Compound	Space group	Theory	E_form [eV/atom]
In₃GdO₆	Ia-3, no. 206	r²SCAN	-2.3
PtY₂O₅	C2/m, no. 12	r²SCAN	-2.7
MnLi₉F₁₀	Cmmm, no. 65	HSE	-2.9
Mn₅Nb₄Li₆H₃₀	I-4, no. 82	r²SCAN	-0.2